Formula, Space group, System, Functional, Remark, Lattice thermal conductivity at 300 K with defect scattering from the mass difference only [W/mK], κ_lat at 300 K with the defect modeled as a pure force-constant perturbation [W/mK]
3C-silicon carbide, No. 216, "molybdenum replacing silicon, neutral, 2 unpaired electrons, 1e20 defects/cm³", HSE06 (partly with r2SCAN force constants) + T-matrix and Boltzmann transport, "the same calculation in r2SCAN missed its lab check; leaves out scattering by the defect's spin or reorientation; may not be converged in the phonon mesh; from a small supercell, whose images affect the defect strongly", 237, 321